First-principles data

GGA-PBEsol run on KH₂OCl (Pmma, orthorhombic) finished: B_0 = 18 GPa
MACE-MPA-0 (machine-learned potential) run on TiZnAl (P63/mmc) finished: B_0 = 117 GPa